{"compound": "Cu₂O(100) slab with 5.6 bridge-bonded OH per nm² (native Cu oxide model)", "system": "bis(tert-butylimido)bis(dimethylamido)molybdenum adsorbed, cell footprint 1.43 nm²", "method": "r²SCAN+rVV10", "Δμz of the cell on adsorption, with z along the outward normal and positive meaning positive end outward [e Å]": 0.55, "ZPE correction to the adsorption energy [eV]": 0.06, "harmonic ΔS of adsorption at 250 °C and 1 bar [J/(mol K)]": -249}
{"compound": "M-phase (P21/c) HfO₂ (1̄11) film with 8 layers of metal ions and vacuum on both sides", "system": "each surface carrying 4 added H₂O per 44 Å²", "method": "one-shot HSE06 on r²SCAN+rVV10 orbitals and geometries", "remark": "not checked against measurements; some molecules are loosely bound and turn easily; sensitive to the arrangement of H", "ionization energy shift with respect to the bare film (referenced to the bulk band edge, average of both faces) [eV]": -1.82}